Calculated properties

an O vacancy with added N near the interface of amorphous SiO2 on β-Ga2O3(-201), 1.0 Å into the β-Ga2O3 from interface 1
functional: HSE06
remark: one site in one model; this method missed its lab check
isotropic 14N hyperfine parameter at the most spin-polarized atom in charge state +4: 13.1 MHz

V_O + N near the interface of a-SiO2 on a-InGaZnO4, 3.1 Å deep in a-InGaZnO4, measured from interface 2
functional: HSE06
remark: one site in one model; this method missed its lab check
isotropic 14N hyperfine parameter at the most spin-polarized atom in charge state +2: 31.8 MHz

near-interface V_Al in a pseudomorphic Al0.5Ga0.5N/GaN(0001) heterostructure, d = 6.0 Å into Al0.5Ga0.5N from interface 2, (000-1) N-face of GaN abutting Al0.5Ga0.5N, NN: 4 N
functional: HSE06
remark: one site in one model; the defect moves or rebonds away from this site; this method missed its lab check
isotropic 14N hyperfine parameter at the most spin-polarized atom in charge state +4: 30.4 MHz

O vacancy with 2 N in place of 2 O beside it near the interface of amorphous HfO2 on amorphous SiO2, 1.2 Å deep in a-HfO2, measured from interface 1
functional: HSE06
remark: one site in one model; this method missed its lab check
isotropic 14N hyperfine parameter at the most spin-polarized atom in charge state +1: 22.5 MHz

N_3≡As configuration, As substituting for the dangling-bond Si, near the interface of Si3N4 on the polar Al0.25Ga0.75N faces, amorphous Si3N4 on Al0.25Ga0.75N(000-1) (N face), interface no. 2, 1.0 Å from the interface into the Si3N4
functional: HSE06
remark: one site in one model; this method missed its lab check
isotropic 14N hyperfine parameter at the most spin-polarized atom in charge state +1: 25.4 MHz

Ga dangling bond (backed by three N) with added NH2 near the interface of Al2SiO5 on GaN(0001), in the GaN, 0.8 Å away from interface 1 with Al2SiO5, gallium face (0001)
functional: HSE06
remark: one site in one model; its depth differs with its charge; this method missed its lab check
isotropic 14N hyperfine parameter at the most spin-polarized atom in charge state +1: 46.9 MHz

an O vacancy with added N near the interface of amorphous ZrO2 on amorphous SiO2, 0.3 Å into the amorphous ZrO2 from interface 1
functional: HSE06
remark: one site in one model; this method missed its lab check
isotropic 14N hyperfine parameter at the most spin-polarized atom in charge state 0: 23.6 MHz

N on O's site near the interface of amorphous Al2O3 on amorphous InGaZnO4, 2.7 Å into the amorphous InGaZnO4 from interface 2, at a site bonded to 1 Ga + 2 In + 1 Zn
functional: HSE06
remark: one site in one model; this method missed its lab check
isotropic 14N hyperfine parameter at the most spin-polarized atom in charge state +3: 18.0 MHz

Ga vacancy near the pseudomorphic Al0.25Ga0.75N/GaN(0001) interface, 4.2 Å into Al0.25Ga0.75N off interface 1, where GaN presents its Ga face (0001) to Al0.25Ga0.75N, 4×N coordination
functional: HSE06
remark: one site in one model; this method missed its lab check
isotropic 14N hyperfine parameter at the most spin-polarized atom in charge state 0: 11.6 MHz

interstitial O near the interface of Al2O3 on Al0.25Ga0.75N(0001), 0.5 Å into the Al0.25Ga0.75N from interface 1, the Ga face, (0001), of Al0.25Ga0.75N against Al2O3, bonded to 1 Al + 3 Ga at charge +2, bonded to 1 Al + 2 Ga at charge -2
functional: HSE06
remark: one site in one model; the defect moves or rebonds away from this site; this method missed its lab check
isotropic 14N hyperfine parameter at the most spin-polarized atom in charge state +2: 14.6 MHz